formula & space group & theory & result \\
\hline
Ba2Au3In2 & C2/m & r2SCAN meta-GGA & avg. Bader charge (Ba) 1.32 e; avg. Bader charge (Au) -1.12 e; avg. Bader charge (In) 0.37 e \\
NaThO(AsO4) & C2/c & r2SCAN meta-GGA & avg. Bader charge (Na) 0.90 e; avg. Bader charge (Th) 2.83 e; avg. Bader charge (As) 2.85 e; avg. Bader charge (O) -1.32 e \\
FeOF & Pnma & r2SCAN+U & avg. Bader charge (Fe) 1.98 e; avg. Bader charge (O) -1.20 e; avg. Bader charge (F) -0.78 e \\
FeGaIrO6 & P-31c & r2SCAN+U & avg. Bader charge (Fe) 1.99 e; avg. Bader charge (Ga) 2.02 e; avg. Bader charge (Ir) 2.26 e; avg. Bader charge (O) -1.05 e \\
Y3Pd2Ga4 & C2/m & r2SCAN meta-GGA & avg. Bader charge (Y) 1.64 e; avg. Bader charge (Pd) -1.28 e; avg. Bader charge (Ga) -0.59 e \\
KClO3 phase II & - & r2SCAN meta-GGA & avg. Bader charge (K) 0.90 e; avg. Bader charge (Cl) 2.14 e; avg. Bader charge (O) -1.01 e \\
Y2ZrS5 & Pnma & r2SCAN meta-GGA & avg. Bader charge (Y) 2.03 e; avg. Bader charge (Zr) 2.19 e; avg. Bader charge (S) -1.25 e \\
SrZr3O4F6 & Fm-3m & r2SCAN meta-GGA & avg. Bader charge (Sr) 1.72 e; avg. Bader charge (Zr) 2.77 e; avg. Bader charge (O) -1.32 e; avg. Bader charge (F) -0.79 e \\
Ca2Pd3ZnGa4 & P-4m2 & r2SCAN meta-GGA & avg. Bader charge (Ca) 1.44 e; avg. Bader charge (Pd) -1.03 e; avg. Bader charge (Zn) -0.13 e; avg. Bader charge (Ga) 0.08 e \\
Sr2Au3Zn2 & Cmcm & r2SCAN meta-GGA & avg. Bader charge (Sr) 1.42 e; avg. Bader charge (Au) -1.06 e; avg. Bader charge (Zn) 0.18 e \\
Sr3PtIn3 & C2/m & r2SCAN meta-GGA & avg. Bader charge (Sr) 1.33 e; avg. Bader charge (Pt) -1.61 e; avg. Bader charge (In) -0.79 e \\
LiAg2YBr6 & R-3 & r2SCAN+rVV10 & avg. Bader charge (Li) 0.91 e; avg. Bader charge (Ag) 0.52 e; avg. Bader charge (Y) 2.11 e; avg. Bader charge (Br) -0.68 e \\
LaNi2SnSb & P4/nmm & r2SCAN meta-GGA & avg. Bader charge (La) 1.53 e; avg. Bader charge (Ni) -0.51 e; avg. Bader charge (Sn) -0.28 e; avg. Bader charge (Sb) -0.22 e \\
Zr7Co2Au2 & Imm2 & r2SCAN meta-GGA & avg. Bader charge (Zr) 1.15 e; avg. Bader charge (Co) -2.15 e; avg. Bader charge (Au) -1.88 e \\
FrCo(SO4)2 & P-1 & r2SCAN+U & avg. Bader charge (Fr) 0.95 e; avg. Bader charge (Co) 1.90 e; avg. Bader charge (S) 4.10 e; avg. Bader charge (O) -1.38 e \\
MgGe2 & R-3m & r2SCAN meta-GGA & avg. Bader charge (Mg) 1.60 e; avg. Bader charge (Ge) -0.80 e \\
CsLi2TeI & I4mm & r2SCAN+rVV10 & avg. Bader charge (Cs) 0.79 e; avg. Bader charge (Li) 0.88 e; avg. Bader charge (Te) -1.64 e; avg. Bader charge (I) -0.91 e \\
SrY5Bi6 & C2/m & r2SCAN+rVV10 & avg. Bader charge (Sr) 1.36 e; avg. Bader charge (Y) 1.70 e; avg. Bader charge (Bi) -1.65 e \\
Mg2MnWO6 & R3 & r2SCAN+U & avg. Bader charge (Mg) 1.76 e; avg. Bader charge (Mn) 1.57 e; avg. Bader charge (W) 3.19 e; avg. Bader charge (O) -1.38 e \\
BaCu2(AsO4)2 & P2_1/c & r2SCAN meta-GGA & avg. Bader charge (Ba) 1.70 e; avg. Bader charge (Cu) 1.26 e; avg. Bader charge (As) 2.79 e; avg. Bader charge (O) -1.22 e \\
MgTa2(P2O7)3 & P21/c & r2SCAN meta-GGA & avg. Bader charge (Mg) 1.80 e; avg. Bader charge (Ta) 3.19 e; avg. Bader charge (P) 3.91 e; avg. Bader charge (O) -1.51 e \\
Cu4Zn8In & I4/mmm & r2SCAN meta-GGA & avg. Bader charge (Cu) -0.24 e; avg. Bader charge (Zn) 0.08 e; avg. Bader charge (In) 0.34 e \\
Cs2RbHg2Br7 & I4/mmm & r2SCAN+rVV10 & avg. Bader charge (Cs) 0.86 e; avg. Bader charge (Rb) 0.88 e; avg. Bader charge (Hg) 0.75 e; avg. Bader charge (Br) -0.59 e \\
ThNCl & P4/nmm & r2SCAN meta-GGA & avg. Bader charge (Th) 2.50 e; avg. Bader charge (N) -1.71 e; avg. Bader charge (Cl) -0.79 e \\